DFT results

compound, symmetry, functional, minimum optical phonon frequency ω_min at the Γ point (imaginary modes negative) [cm-1]
Ta₅W, #164, SevenNet-0 (machine-learned potential), 67.71